We ran r2SCAN+rVV10 on C10H7BrN2O2 in P-1, no. 2 and found that its elastic constant (C24) is 0.3 GPa, its elastic constant (C25) is 2.7 GPa, its elastic constant (C26) is -1.3 GPa, its elastic constant (C34) is -3.4 GPa, its elastic constant (C35) is 0.3 GPa and its elastic constant (C36) is -2.4 GPa.
When ordered BaZn2In0.5Ga1.5 in P-4m2, no. 115 is calculated with r2SCAN meta-GGA, the formation energy is -0.38 eV/atom.
When Sr2ScNi3As4 in P-4m2 is calculated with r2SCAN meta-GGA, the electrons per atom (filled shells, Sc 3d) is 1.9, the band centre from the Fermi level (filled shells, Sc 3d) is -2.16 eV, the electrons per atom (filled shells, Ni 3d) is 8.9, the band centre from the Fermi level (filled shells, Ni 3d) is -1.72 eV, the electrons per atom (filled shells, As 4s) is 1.7 and the band centre from the Fermi level (filled shells, As 4s) is -11.27 eV.
When Ga3NiSr2 in Pmm2, no. 25 is calculated with r2SCAN meta-GGA, the volume is 24.4 Å³/atom.